ωB97M(2)//PBE0-D3(BJ) run on the gas-phase reaction TiCp(NMe2)3 + SiH4 → TiCpH(NMe2)2 + SiH3(NMe2) (remark: not checked against measurements; a lower saddle may have been missed) finished: apparent enthalpy barrier of the single step at 298 K, relative to infinitely separated reactants = 81.2 kJ mol⁻¹
r2SCAN run on amorphous indium gallium zinc oxide with an atomic ratio of In:Ga:Zn = 5:1:6, Zn atom (neighbours O at 1.97, 1.98 and 2.00 Å; H at 1.66 Å; nearest metal Zn at 2.99 Å; 1.66 Å from the defect) at interstitial H (charge -1; as H on metal; nearest metals Zn at 1.7 Å, Zn at 1.7 Å, Ga at 2.8 Å, Zn at 3.0 Å and In at 3.1 Å) (remark: not checked against measurements; a learned potential made the glass; usually not the lowest form at this charge; without the cell's charged background, about 0.2 eV higher per unit of positive charge; with the core hole its sign may differ) finished: initial-state Zn 1s core-level shift (CLS) from the mean Zn binding energy in the defect-free film = 0.41 eV, initial-state chemical shift of the Zn 1s XPS binding energy from the same atom's defect-free value = 0.12 eV
ωB97M-V/C-PCM//B3LYP-D4 run on the aqueous cleavage of the V-O bond of VO(OH)2-OVO(OH)2 (a cluster model of V2O5) by acid hydrolysis with H3O⁺, 3 further explicit waters, etchant at 1 mol/L, hydrolysis (remark: this method missed its lab check; probably too high, as the hydronium must stay beside the bond; includes the metal's uptake of water; the metal may hold too few waters; forms with a further bridge, which can be much lower, were left out) finished: Gibbs free energy of the reactant complex relative to the separated reactants at 25 °C = 72.7 kJ mol⁻¹, ΔG‡ (V–O cleavage, 25 °C, vs. separated reactants) = 83.7 kJ mol⁻¹, Gibbs energy ΔG of the post-reactive complex relative to the reactants at infinite separation (25 °C) = 68.5 kJ mol⁻¹
r2SCAN + a Boltzmann-Landauer line model run on polycrystalline bcc Mo interconnect line with no liner, trench aspect ratio (depth:width) of 2, 295 K, walls fully diffuse, grain size = linewidth (remark: not checked against measurements; some of the line model's inputs missed their lab checks; the grain boundaries' resistance may not be converged) finished: per-length wire resistance in a 8 nm wide trench = 1770 Ω/μm, per-length wire resistance in a 10 nm wide trench = 961 Ω/μm, per-length wire resistance in a 15 nm wide trench = 323 Ω/μm, per-length wire resistance in a 20 nm wide trench = 153 Ω/μm, per-length wire resistance in a 50 nm wide trench = 16.0 Ω/μm
ωB97M-V/SMD//B3LYP-D4 run on the aqueous cleavage of the Ga-As bond of Ga(OH)2(H2O)-AsH2 (a cluster model of GaAs) by HF, 3 further explicit waters, etchant at 1 mol/L, a path on which the metal first binds the new group (remark: this method missed its lab check; includes the metal's uptake of water; the metal may hold too few waters) finished: electronic energy of the product complex relative to the isolated reactants = -66.9 kJ mol⁻¹
HSE06 run on m-ZrO₂, C(O) defect, charge -1, spin 1/2, on the O site with 4 Zr at a mean 2.21 Å, about C1 symmetry, nucleus: O with 3 Zr at 2.05 to 2.17 Å, 2.96 Å from the atom with the most spin (remark: this charge is never the stable one) finished: Fermi contact hyperfine coupling a_iso of ¹⁷O = -6.71 MHz, anisotropic ¹⁷O hyperfine coupling constant b (A∥ = a + 2b) = -3.48 MHz, ¹⁷O C_Q = -0.68 MHz, asymmetry parameter of the electric-field-gradient (EFG) tensor = 0.49, atomic spin population (Voronoi partitioning) = 0.022 electrons, s-projected spin magnetization within the atom's PAW sphere = 0.001 electrons
PBE0-D3(BJ) on r2SCAN+rVV10 geometries run on organosilicate glass (SiCOH) with CH2 as a quarter of its bridges (modelled as Si32C16O48H32), reaction Si-O + H2 → Si-H + H-O of one molecule with one Si-O bond, at one 1.63 Å bond picked as typical, with the attacked Si bonded to 4 O, and the leaving O to 2 Si at an angle of 128° to the bond (remark: barely checked against measurements; the glass is a bond-switching model; probably about 0.2 eV too low, to judge by coupled cluster on molecules) finished: relative TS energy ΔE_TS (w.r.t. the gas-phase reactant and guest-free glass) = 2.63 eV, reaction barrier measured from the molecule's most stable state beside the bond = 2.76 eV
LAK run on W₂NiB₂ (Immm), r2SCAN-relaxed structure, a < b < c finished: ballistic conductance per unit area across the (111) plane = 0.420 ×10¹⁵ S/m²
r2SCAN on r2SCAN+rVV10 geometries run on α-cristobalite SiO₂(101) slab with single (Q3) silanols at a coverage of 4.9 nm⁻², O atom (in C4H11O3Si; bonded to H and Si; accepting an H bond from O) of the adsorbed product of the step O-Si(OEt)3* + H2O → O-Si(OH)(OEt)2* + EtOH (earlier: Si(OEt)4 binds at O-H and loses OEt as EtOH), θ = 0.61 nm⁻² (remark: the product may have lower forms) finished: ground-state QTAIM charge of O = -1.49 e, Q_Bader of O (final state, incl. core-hole charge) = -0.90 e, number of electrons gained by the adsorbate on core-hole formation from Bader analysis, which overestimates the charge transfer = 0.12
HSE06 on r2SCAN geometries run on amorphous indium gallium zinc oxide with an atomic ratio of In:Ga:Zn = 10:1:1, O atom (bonded to 3 In and 1 Zn; 3.30 Å from the defect) at an O vacancy holding two H (charge +2; as one H on metal and a hydroxyl; the missing O was bonded to 4 In; nearest metals In at 2.1 Å, In at 2.2 Å, In at 2.3 Å, In at 2.3 Å and In at 3.4 Å) (remark: such values missed their lab check; a learned potential made the glass) finished: ¹⁷O quadrupolar coupling constant C_Q = 2.35 MHz
r2SCAN run on H_i in a-In-Ga-Zn-O (In:Ga:Zn = 2:1:2), charge 0, H coordinated by 2 Zn (1.74 Å, 1.95 Å), nearest-neighbour O of H at 2.37 Å (remark: a learned potential made the glass) finished: net Bader charge of H = -0.21 e
HSE06 run on InGaZnO₄ (P2/m), P(O) defect, cation-ordered structure, O site coordinated by 2 Ga + 2 Zn (mean distance 2.03 Å), total magnetic moment 1 μB for q = +2 and 0 μB for q = +1 (remark: one charge is never the lowest (negative U); such values missed their lab check) finished: spectral width of the emission at T = 0 K (e⁻ capture, initial q = +2) = 0.46 eV
HSE06 run on a Si dangling bond (backed by three O) with added SH near the interface of SiO2 on Si(001), 3.1 Å into the amorphous SiO2 from interface 1 (remark: one site in one model) finished: net spin magnetic moment in charge state 0 = 0.00 μ_B
LC-ωPBE-D3(BJ)/SMD//B3LYP-D4 run on Sn-O bond breaking by HF(aq) in SnO₂ modeled as a Sn(OH)₃-OSn(OH)₃ cluster, 3 additional explicit H₂O, etchant at 1 mol L⁻¹, path starting with binding of the new group at the metal center (remark: this method missed its lab check; includes the metal's uptake of water; the metal may hold too few waters; forms with a further bridge, which can be much lower, were left out) finished: Gibbs free energy of the reactant complex relative to the separated reactants at 25 °C = -72.0 kJ mol⁻¹, Gibbs energy change at 25 °C on going from the separated reactants to transition state 1 (Sn-F formation accompanied by 2 H transfers) = -52.2 kJ mol⁻¹, Gibbs free energy change from the separated reactants to the bond-intact intermediate bearing a new non-water ligand on the metal center at 25 °C = -110.7 kJ mol⁻¹, G_rel(TS2) at 25 °C (Sn–O bond rupture, isolated reactants = 0) = -61.8 kJ mol⁻¹, Gibbs energy ΔG of the post-reactive complex relative to the reactants at infinite separation (25 °C) = -82.2 kJ mol⁻¹
RPBE on r2SCAN+rVV10 geometries run on (0001)-oriented wurtzite GaN between short-circuited tantalum-terminated TaN(111) electrodes, t = 8 cation layers, B1 TaN strain-matched to the film, single-domain state (remark: the same calculation in r2SCAN+rVV10 missed its lab check; an interface reacted; a band edge is near the Fermi level in r2SCAN+rVV10, so carriers may spill into the film; includes any change in the interface's bonding) finished: electron barrier change ΔΦ_n upon polarization switching (away from the electrode minus toward it) = 0.44 eV
HSE06 run on near-interfacial Si DB (three back bonds to C) with added F in a stack of SiO₂ on (11-20)-face 4H-SiC, 0.8 Å deep in the 4H-SiC, measured from interface 1 (remark: one site in one model; the site was built around H, so may be tight; a lower structure may be missing; not checked against measurements) finished: detachment energy of fluorine as a free atom, with the charge state staying at +1 = 5.17 eV, detachment energy of fluorine as a free atom, with the charge state staying at 0 = 6.28 eV, binding energy of F relative to the gas-phase atom (Fermi energy at the valence-band maximum of 4H-SiC, positive if favourable) = 5.26 eV, energy cost of removing the bound F as a free atom with E_F at mid-gap of 4H-SiC = 6.27 eV, F binding energy relative to the gas-phase atom (positive when bound, electron chemical potential at the 4H-SiC CBM) = 5.96 eV
LAK on r2SCAN geometries run on amorphous indium gallium zinc oxide with an atomic ratio of In:Ga:Zn = 4:1:1, In atom (bonded to 5 O; to 6 O without the defect; 2.53 Å from the defect) at an O vacancy (charge +2; the missing O was bonded to 2 In, 1 Ga and 1 Zn; nearest metals Ga at 2.3 Å, In at 2.3 Å, In at 2.5 Å, Zn at 2.7 Å and In at 3.6 Å) (remark: such values missed their lab check, which had only other elements; a learned potential made the glass; includes a lasting rearrangement of the glass) finished: ¹¹⁵In quadrupolar coupling constant C_Q = 169 MHz
PBEsol (partly with r2SCAN force constants) + T-matrix and Boltzmann transport run on zinc-blende AlAs (F-43m), La on Al's site, neutral, 1e20 defects/cm³, 300 K, relaxation-time approximation (remark: the same calculation in r2SCAN missed its lab check; from a small supercell, whose images affect the defect strongly) finished: 50% accumulation frequency of the lattice thermal conductivity = 2.7 THz, mean free path below which phonons carry 50% of the heat = 84 nm
r2SCAN run on zincite (ZnO), nearest-neighbor Mg(Zn)–Sn(Zn) pair, q = +2 finished: O Bader charge (one atom, 1.2 Å from the defect center) = -1.32 e, O Bader charge (one atom, 2.0 Å from the defect center) = -1.36 e, mean Bader charge on 2 O atoms at 2.6 Å from the defect centre = -1.26 e, mean Bader charge on 4 Zn atoms at 2.9 Å from the defect centre = 1.27 e, mean Bader charge on 2 O atoms at 3.1 Å from the defect centre = -1.36 e, O Bader charge (one atom, 3.4 Å from the defect center) = -1.26 e
rev-vdW-DF2//r2SCAN+rVV10 run on initially bare AlN(10-10) surface at HBr coverage of 9.7 nm⁻², removal of one surface atom as NH3(g), surface area of 0.93 nm² per cell (remark: not checked against measurements; a rebuilt layer, which a real surface needn't reach; an upper bound) finished: ΔE_rem (minimum over sites found, any ligands supplied by the surface) = 2.92 eV
PBEsol on HSE06 geometries run on monoclinic HfO2 (P21/c), P on O's site, charge 0, spin 1/2, on the O site with 3 Hf at a mean 2.08 Å, about C1 symmetry, nucleus: O with 3 Hf at 2.06 to 2.17 Å, 2.59 Å from the atom with the most spin (remark: this charge is never the stable one) finished: Fermi contact hyperfine coupling a_iso of ¹⁷O = -11.2 MHz, anisotropic ¹⁷O hyperfine coupling constant b (A∥ = a + 2b) = -6.30 MHz, atomic spin population (Voronoi partitioning) = 0.041 electrons
ωB97M-V//PBE0-D3(BJ) run on gas-phase reaction [BCl2(SH)]2 → 2 BCl2(SH) (remark: not checked against measurements) finished: ΔH_298K of dissociation = -1.0 kJ mol⁻¹, ΔG_rxn at 298 K and 1 bar = -61 kJ mol⁻¹, ΔG_rxn at 500 K and 1 bar = -103 kJ mol⁻¹, ΔG_rxn at 700 K and 1 bar = -144 kJ mol⁻¹
optB88-vdW//rev-vdW-DF2 run on *RuO(OH) → *RuO₂ + *H over Ru(0001) (remark: the same calculation in rev-vdW-DF2 missed its lab check) finished: forward activation barrier from the adsorbed reactant = 1.04 eV
r2SCAN run on wz-ZnO with a cation-site Mg concentration of 16.7%, (0001) film, in-plane biaxial strain -2%, a single quasi-random Zn₄₀Mg₈O₄₈ configuration (remark: not checked against measurements) finished: c-axis longitudinal acoustic velocity with piezoelectric stiffening = 7.08 km/s
DD-PBE0 run on nitrogen incorporated in place of oxygen in an amorphous Ga-Zn-O network (Ga-to-Zn ratio of 1 to 5), O site, original bond lengths 1.82 Å (Ga) and 1.94, 2.07, 2.11 Å (Zn) (remark: a learned potential made the glass; not checked against measurements, and a related check on crystals missed; a single hole may be bound too weakly; one site in one model; includes a lasting rearrangement of the glass) finished: U_eff = -0.47 eV
r2SCAN run on self-diffusion of Au along the fcc Au Σ5 (310)[001] symmetric tilt grain boundary (remark: this method missed its lab check) finished: Q ∥ [001] (incl. any defect formation) = 0.43 eV
PBEsol ΔSCF on r2SCAN geometries run on hafnon (HfSiO₄), F(O) defect, charge +1, atom: O with 1 Si at 1.59 Å and 2 Hf at 2.17 to 2.26 Å, 2.4 Å from the defect (remark: such values missed their lab check) finished: O 1s core-level shift relative to the perfect crystal = 0.83 eV
r2SCAN+rVV10//rev-vdW-DF2 run on net reaction IrF₆(gas) + 3 CH₃CH₂I(gas) → Ir(solid) + 3 C₂H₂(gas) + 6 HF(gas) + 3 HI(gas) (remark: this method missed its lab check, putting depositions too far uphill) finished: reaction energy from total electronic energies = 4.67 eV, reaction free energy at 200 °C with each gas at 1 bar = -1.56 eV, reaction free energy at 300 °C with each gas at 1 bar = -2.69 eV, reaction free energy at 400 °C with each gas at 1 bar = -3.83 eV
scalar-relativistic Hartree-Fock run on Li + Ne system (two neutral atoms in free space), pair energy minus the sum of the isolated-atom energies, lowest state found (remark: not checked against measurements) finished: interatomic potential at 1.2 Å = 3.543 eV, interatomic potential at 1.3 Å = 2.187 eV, interatomic potential at 1.4 Å = 1.385 eV, interatomic potential at 1.5 Å = 0.913 eV, interatomic potential at 1.6 Å = 0.636 eV, interatomic potential at 1.8 Å = 0.374 eV
HSE06 + one-dimensional multiphonon theory run on diamond cubic Si (Fd-3m), Zn on Si's site next to interstitial H, net spin 1 μB at charge 0 and 0 μB at charge -1 (remark: from an extrapolated curve; near or past the s-wave limit, so it only shows fast capture; such values missed their lab check badly, and real capture can be far faster) finished: direct multiphonon hole capture cross-section at 300 K, charge state -1 = 1.3e-13 cm², direct multiphonon hole capture cross-section at 150 K, charge state -1 = 1.5e-13 cm², direct multiphonon hole capture cross-section at 450 K, charge state -1 = 1.3e-13 cm², hole capture coefficient C_p at 300 K by direct multiphonon capture, initial charge state -1 = 2.1e-06 cm³/s, activation energy of the hole capture cross section near 300 K for charge state -1 = 0.00 eV
HSE06 on r2SCAN geometries run on GaAs (F-43m), Zn on Ga's site at the Ga core of the 30° Shockley partial, Burgers vector 1/6⟨112⟩, line along ⟨110⟩, glide plane (111), core structure: glide set, with its core atoms paired along the line, one defect per 16.0 Å of line (remark: not checked against measurements) finished: most stable charge state at the dislocation core with the Fermi level at mid-gap = 1 e, most stable charge state in the bulk with the Fermi level at mid-gap = -1 e
CCSD(T)//ωB97X-D3(BJ) run on the gas-phase dissociative ionization e⁻ + BOCl → BCl + O⁺ + 2 e⁻ (remark: not checked against measurements) finished: thermochemical onset at 0 K = 21.57 eV